Computed values

[Zr(C5H7O2)2(OH)2] in aqueous solution, distorted octahedral, singlet, ligand bound by 4 carbonyl O; ligand, in any protonation state: acetylacetonate | ωB97M-V/SMD//B3LYP-D4 with no outer waters | lowest Wiberg bond order from Zr to the ligand's carbonyl O 0.41 | highest Wiberg bond order from Zr to the ligand's carbonyl O 0.50 | Wiberg bond index (WBI) between Zr and the hydroxo ligand 0.89